First-principles data

a free-standing (111) film of 5 cation layers cut from cubic P-43m HfO2, with 1 HF taken up on each face per 44 Å² cell by r2SCAN+rVV10 (remark: not checked against measurements; the film left that phase as it relaxed, and what it became depends on the search) -> average bond length d<sub>avg</sub> in cation layer 1 from the surface (mean of both sides of the slab) 2.115 Å, average bond length d<sub>avg</sub> in cation layer 2 from the surface (mean of both sides of the slab) 2.145 Å, average bond length d<sub>avg</sub> in cation layer 3 from the surface (mean of both sides of the slab) 2.147 Å
a free-standing (111) film of 2 cation layers cut from polar orthorhombic (Pca21) Hf0.5Zr0.5O2, polar axis c, Hf and Zr in alternate planes, with 1 × (F⁻ added on the positive face and O replaced by F on the negative face) per 45 Å² cell by r2SCAN+rVV10 (remark: not checked against measurements) -> layer-averaged bond length for cation layer 1 (layer 1 at the positive polar face) 2.113 Å, layer-averaged bond length for cation layer 2 (layer 1 at the positive polar face) 2.111 Å
a free-standing (100) film of 6 cation layers cut from non-polar orthorhombic (Pbcn) ZrO2, indexed on a 5.0 × 5.6 × 5.2 Å cell, at +1.5% biaxial strain, bare by r2SCAN+rVV10 (remark: not checked against measurements; the Pbcn crystal isn't quite a minimum) -> average bond length d<sub>avg</sub> in cation layer 1 from the surface (mean of both sides of the slab) 2.027 Å, average bond length d<sub>avg</sub> in cation layer 2 from the surface (mean of both sides of the slab) 2.101 Å, average bond length d<sub>avg</sub> in cation layer 3 from the surface (mean of both sides of the slab) 2.100 Å